Simulation summary

Formula & Space group & Case & Method & Result & expt. \\
\hline
Re$_2$C & #194 & (20-21) face & DFT-r2SCAN & workfunction 5.1 eV & - \\
TiNb4Al & P4/mmm & (102) surface & DFT (LDA) & workfunction 4.4 eV & - \\
LiZnTaO$_4$ & #74 & - & r2SCANh & atomic volume 11 Å3/atom & - \\
Pb$_2$GeTa$_4$O$_{13}$ & #4 & (011) face & DFT-r2SCAN & specific surface energy 0.9 J/m2 & - \\
CdIn & R-3m & - & DFT (LDA) & atomic volume 22 Å3/atom & - \\
Zn$_2$GaO$_2$N & #156 & temperature: 300 & DFT-r2SCAN & lattice thermal conductivity κ$_L$ in the c direction at 300 K from the phonon BTE with the r2SCAN functional 37.43 W/m·K & - \\
Rb$_3$Mo$_2$N$_5$ & #167 & spin-unpolarized & DFT-HSE06 & atomic volume 23 Å3/atom & - \\
LaNb$_7$O$_{19}$ & #150 & (10-11) face & DFT-r2SCAN & specific surface energy 1.1 J/m2 & - \\
Al$_2$Si$_7$C$_7$N$_2$ & #31 & - & Boltzmann equation in r2SCAN & mean fractional phonon linewidth at T = 300 K from r²SCAN Boltzmann transport calculations 0.15 %; isotropic average of the lattice thermal conductivity tensor at 300 K (Boltzmann transport, r2SCAN meta-GGA) 268.99 W/m·K; mean phonon thermal conductivity κ$_{ph}$ at 300 K and 20 nm grain size calculated with the r2SCAN functional 29.71 W/m·K & - \\
ordered CuAlTe$_{1.5}$Se$_{0.5}$ & #5 & - & a thermal average over PBEsol's bands (fitted to HSE06's, with spin-orbit coupling) & electron conductivity effective mass (HSE06) 0.210 m₀ & - \\
brookite TiO2 & Pbca & - & DFT-HSE06 & calculated minimum vertical gap between the valence and conduction bands 3.91 eV; D$_{calc}$ 4.16 g/cm3; decomposition energy (negative if stable) 17 meV per atom & band gap 3.2 eV (brookite, approximate), density 4.17 g/cm³ (brookite, theoretical density) \\
HfTi$_4$B$_4$C$_3$ & #164 & - & DFT-r2SCAN & atomic volume 10 Å3/atom & - \\